Computed values

transition-state theory on HSE06-D3(BJ)//r²SCAN+rVV10 run on dehydrated amorphous SiO2 with 1.4 free OH groups per nm² and strained, exposed Si atoms, reaction O-H* + Ru(tmm)(CO)3 → O-Ru(CO)3(tmm·H)* (Ru(tmm)(CO)3 = tricarbonyl(trimethylenemethane)ruthenium) at a full inhibitor layer of aniline (bound by aniline → C6H6N* + H*; 1.4 per nm²), less one molecule per cell,, in-plane cell area 1.45 nm², pressure of the gas 10 Pa (remark: not checked against measurements; one patch of a glass that a learned potential made; the product can fall back, so it assumes a further step that takes 1 s; the slab has a lower form; with estimated vibrations) finished: log10 of the net rate per site in s⁻¹ at 150 °C, for this reaction in the absence of competing ones = -6.5, log10 of the net rate per site in s⁻¹ at 250 °C, for this reaction in the absence of competing ones = -6.3, log10 of the net rate per site in s⁻¹ at 350 °C, for this reaction in the absence of competing ones = -7.4